PBEsol run on Ti8C3N2 (C2/m, #12), neutral antisite C on the N sublattice (CN), calculated in a cell of 26 atoms finished: DOS near EF (about ±0.4 eV) = 0.459 states/eV per atom
LDA run on (10-10)-oriented CaAs surface (P-62m, #189), 11.3 Å thick layer finished: calculated electronic band gap = 0.00 eV
r2SCAN run on CuSn2GaO4 (C2/m), neutral Cu vacancy, 32-atom cell, from the pure elements finished: ΔEf = 0.94 eV
HSE06 run on Ti5Mo3 (P4/mmm), (110) surface, 6.7 Å film finished: DOS near EF (about ±0.2 eV) = 0.962 states/eV per atom
HSE12 run on NbCs2SeCl5 (I4mm, #107) finished: calculated minimum vertical band gap = 3.180 eV, mh* (harmonic average over directions) = 1.636 m0
PBEsol run on AlPd2S3 (Cm, #8) finished: atomic volume = 18.5 Å^3/atom
LDA run on GaNi2La2 (Cmmm, #65) finished: DOS near EF (about ±0.2 eV) = 0.721 states/eV per atom
PBEsol run on (3 1 1)-oriented fluorite-type radium fluoride surface, 9.5 Å thick layer finished: surface energy γ = 0.67 J m-2
r2SCAN run on ZnHgSTe (P-4m2, #115) finished: formation energy from the elements = -0.42 eV per atom
r2SCAN run on Rh5VTi6 (C2/m, #12), Cu incorporated on the Rh sublattice (Cu_Rh) (next to 4 Rh, 8 Ti and 2 V), on 1 of 15 sublattice sites finished: substitution energy = 1.53 eV
HSEsol run on GaV2C (P6_3/mmc, #194) finished: DOS near EF (about ±0.4 eV) = 0.393 states/eV per atom
HSEsol run on (0 0 1)-oriented Fe13Si2 surface (C2/m, #12), 14.0 Å thick layer finished: magnetic moment per atom = 2.42 μB/atom
HSE06 run on (1 1 0)-oriented tellurium surface (Pm-3m, #221), 8.9 Å thick layer (remark: doubtful: it includes the strain energy of another functional's geometry) finished: surface energy γ = 0.34 J m-2
r2SCAN run on Sc6TeS4 (C2/m) finished: Debye temperature (elastic) = 437.9 K
HSE06 run on Al3Pt5 (Pbam, #55), As incorporated on the Al sublattice (AsAl) (next to 2 Al and 10 Pt), on 1 of 12 sublattice sites finished: DOS near EF (about ±0.4 eV) = 0.264 states/eV per atom
HSE06 run on (1 1 1)-oriented Al2Y6N surface (Fm-3m, #225), 11.0 Å thick layer finished: WF = 3.54 eV
LDA run on ordered Sn0.0625Ge0.75Si0.1875 (P3m1, #156), As incorporated on the Si sublattice (AsSi) (site 2 of 3), on 1 of 9 sublattice sites finished: calculated HOMO-LUMO gap = 0.000 eV
RS-DDH run on CrLaCl5F (I4mm, #107) finished: calculated electronic band gap = 4.36 eV
SOGGA run on Pd3Pt2 (I4/mmm, #139), Li incorporated on the Pd sublattice (LiPd) (next to 8 Pd and 4 Pt), on 1 of 15 sublattice sites (remark: doubtful: it includes the strain energy of another functional's geometry) finished: substitution energy = -0.98 eV
r2SCAN run on CoZrSi (P4/nmm, #129) finished: cell length a = 3.738 Å, unit-cell parameter c = 6.399 Å, D_calc = 6.622 g/cm^3, average nearest-neighbor distance = 2.458 Å, shortest interatomic contact = 2.315 Å
MACE-MPA-0 (machine-learned potential) run on Nb3TaTi (C2/m, #12) (remark: without LO-TO splitting) finished: highest-frequency Γ mode without LO–TO splitting = 211 cm⁻¹
AM05 run on IrLaSiN (P4/nmm, #129), Ga incorporated on the Si sublattice (GaSi), on 1 of 8 sublattice sites finished: DOS near EF (about ±0.4 eV) = 0.341 states/eV per atom
MACE-MPA-0 (machine-learned potential) run on Co4Zr3Ge4 (C2/m, #12), Ni incorporated on the Co sublattice (NiCo), on 1 of 12 sublattice sites finished: substitution energy = -0.31 eV
LAK run on Al3Hf4 (Cmmm, #65), neutral C interstitial (C_i), calculated in a cell of 28 atoms finished: DOS near EF (about ±0.4 eV) = 0.448 states/eV per atom
PBEsol run on CdPb4S2Se3 (Cm, #8) (remark: doubtful) finished: conduction-band effective mass = 0.13 m0
r2SCAN+rVV10 run on Mo4S2Se3Te3 (P1, #1), neutral vacant Se site (VSe) (site 1 of 3), calculated in a cell of 24 atoms finished: calculated HOMO-LUMO gap = 0.124 eV
PET-MAD-S 1.6 (machine-learned potential) run on MgSn4Te5 (I4/m) finished: atomic volume = 31.4 Å^3/atom
PBEsol+DMFT run on Hf2NbAg (P4/mmm), (110) surface, 4.8 Å film finished: largest long-lived d-shell local moment in the paramagnetic state = 0.256 μB, max. instantaneous d moment = 1.790 μB, m*/m_band = 1.079
HSE06 run on Mg2CaAsSb (P3m1, #156), neutral antisite Mg on the Ca sublattice (MgCa), calculated in a cell of 45 atoms finished: calculated largest spacing between adjacent energy levels near the Fermi level = 1.408 eV, calculated HOMO-LUMO gap = 1.408 eV
PBEsol run on ruthenium dioxide (P4_2/mnm, #136), neutral H interstitial (H_i), oxygen-rich, 24 atoms/cell finished: ΔEf = -0.25 eV
PBEsol run on TaPd (P4/nmm), (100) surface, 8.2 Å film finished: calculated electronic band gap = 0.00 eV
rev-vdW-DF2 run on Cr3Si-type PtMo3, vanadium incorporated on the Mo sublattice, on 1 of 24 sublattice sites (remark: doubtful: it includes the strain energy of another functional's geometry) finished: substitution energy = -0.46 eV